| Compound | Symmetry | Case | Method | Remark | Result |
|---|---|---|---|---|---|
| zircon-type ZrSiO₄ | - | vacancy–Al complex (V_O–Al_Si), charge 0, spin 1/2, about Cs symmetry, nucleus: Zr with 7 O at 2.07 to 2.25 Å, 3.69 Å from the atom with the most spin | hybrid DFT (HSE06) | - | quadrupole interaction constant eQV_zz/h for zirconium-91 -45.1 MHz; EFG asymmetry (Vxx − Vyy)/Vzz 0.27; net spin within the atom's Voronoi cell 0.173 electrons; atomic s spin population ρs (PAW sphere) 0.012 electrons; PAW-sphere p spin population of the atom 0.005 electrons; d-projected spin magnetization within the atom's PAW sphere 0.060 electrons |
| ordered Hf₀.₅Zr₀.₅O₂ | Pc, no. 7 | vacancy–W complex (V_O–W_Hf), polar orthorhombic phase, Hf and Zr in alternate (001) planes, charge -1, spin 1/2, on the O site with 1 Hf and 2 Zr at a mean 2.11 Å, about C1 symmetry, nucleus: Zr with 6 O at 2.02 to 2.27 Å, 3.1 Å from the atom with the most spin | r2SCAN on HSE06 geometries | not checked against measurements; this charge is never the stable one; the ground state is unsure; the sign means little, as η is near 1 | quadrupole interaction constant eQV_zz/h for zirconium-91 -24.1 MHz |